Simulation summary

According to DFT-PBEsol, Sr3Hg2 (P4/mbm) has a bulk elastic modulus of 26 GPa.